Computed values

Calculations on MgRbS3Sb (No. 11) with hybrid DFT (HSE06) yield a calculated band gap of 2.4 eV.

Calculations on Zr4AuZn (P4/mmm) with DFT (r2SCAN) yield an absorption of a small sphere in water (400 to 700 nm) of 13 μm²/μm³ and an absorption of a small sphere in water (700 to 1350 nm) of 4.4 μm²/μm³.

With DFT (r2SCAN), we obtain for Ba3I2Se4 (No. 15) a r2SCAN gap without the coupling of 1.93 eV.

With DFT (r2SCAN), we obtain for MgTi2Pt3 intermetallic (No. 123) a calculated band gap with spin-orbit coupling of 0.00 eV.

With DFT (r2SCAN), we obtain for AmIrIn intermetallic (No. 189) a states at the Fermi level of 0.79 per eV per atom.

With DFT (r2SCAN), we obtain for the scandium nickel germanide Sc2Ni2Ge (No. 71) a field gradient Vzz (Sc) of 2.01 ×10²¹ V/m², a field gradient's asymmetry (Sc) of 0.69, a quadrupole coupling size (Sc) of 10.7 MHz, a highest NQR line (Sc) of 2.18 MHz, a field gradient Vzz (Ni) of 5.38 ×10²¹ V/m² and a field gradient's asymmetry (Ni) of 0.19.

Calculations on CdGaInSe2Te2 (No. 5) with hybrid DFT (HSE06) yield a calculated band gap of 1.8 eV.

With DFT (r2SCAN), we obtain for the potassium copper antimonide KCu4Sb2 (No. 166) an electrons per atom (filled shells, K 3p) of 6.0, a band centre from the Fermi level (filled shells, K 3p) of -15.26 eV, an electrons per atom (filled shells, Cu 3d) of 9.8, a band centre from the Fermi level (filled shells, Cu 3d) of -3.15 eV, an electrons per atom (filled shells, Sb 5s) of 1.7 and a band centre from the Fermi level (filled shells, Sb 5s) of -9.70 eV.